DFT results

HSE06 hybrid DFT run on Cd4HgS3Se2 (Cm), Zn substituting for Cd (next to 4 Se), 1 in 12 (remark: doubtful: it includes the strain energy of another functional's geometry) finished: substitution energy = -0.25 eV
HSE06 hybrid DFT run on Pt10PbGeP2 (I4/mmm, no. 139) finished: density of states within about 0.4 eV of the Fermi level = 0.291 states/eV per atom